DFT-r2SCAN run on Na3POS3 in Cmc21 finished: electron DOS effective mass = 0.73 m0, conduction band effective density of states N_c at room temperature = 1.5e+19 per cm³, energy distance from the lowest conduction band to the next = 0.18 eV, hole effective mass m_p* = 6.3 m0, m_h* (DOS) = 6.6 m0, effective valence band density of states (300 K) = 4.2e+20 per cm³
r2SCAN shifted to the HSE06 gap run on KAsO3 (potassium metaarsenate) in #19 finished: direct absorption onset at α = 1 μm⁻¹ = 5.95 eV, theoretical excess of the optical onset over the energy gap = 0.55 eV, direct absorption onset at α = 10 μm⁻¹ = 6.44 eV, direct optical absorption coefficient α at λ = 589 nm = 0.00 per μm, ideal solar conversion efficiency of a 0.5 micron thick PV cell without phonon-assisted absorption = 0.0 %
r2SCAN+U run on FeMnSr2O6 in #225 finished: imaginary dielectric function ε_2 (interband only) at 3 eV = 6.6, imaginary dielectric function ε_2 (interband only) at 5 eV = 2.1
DFT-r2SCAN run on VWFe2 in P4/mmm finished: heat of formation = 0.09 eV/atom
r2SCAN+rVV10 run on TaGaBr6 in #12 finished: 4s orbital population per Ga atom (occupied states) = 1.9, normalized first moment of the occupied Ga 4s projected density of states about the VBM = -3.65 eV, 4p orbital population per Ga atom (occupied states) = 1.0, 5d orbital population per Ta atom (occupied states) = 3.4, 4p orbital population per Br atom (occupied states) = 5.2, normalized first moment of the occupied Br 4p projected density of states about the VBM = -3.11 eV
r2SCAN shifted to the HSE06 gap run on KPd2S3 in R-3m finished: theoretical excess of the optical onset over the energy gap = 0.04 eV, direct absorption onset at α = 10 μm⁻¹ = 2.08 eV, direct optical absorption coefficient α at λ = 589 nm = 13 per μm, ideal solar conversion efficiency of a 0.5 micron thick PV cell without phonon-assisted absorption = 25.7 %
DFT-HSE06 run on SrIrF6·2H2O in #14 finished: theoretical VBM–CBM gap = 2.20 eV
r2SCAN+rVV10 run on Ca(O2)2 (calcium superoxide) in #10 finished: Pugh ratio (K/G) = 2.03, longitudinal sound velocity v_L = 5.06 km/s, shear wave velocity = 2.76 km/s, Debye-averaged speed of sound = 3.08 km/s, Debye temperature T_D = 387 K, minimum lattice thermal conductivity = 1.0 W/(m K)
DFT-r2SCAN run on FePtP in P4/nmm finished: bulk modulus B = 151 GPa
r2SCAN+rVV10 run on C20H20I2N8 in P-1 finished: heat of formation = 0.05 eV/atom
DFT-r2SCAN run on NpTl2RbF8 in #119 finished: heat of formation = -3.00 eV/atom
DFT-r2SCAN run on Ga2Y3Si3 in #63 finished: DOS(E_F) = 0.36 per eV per atom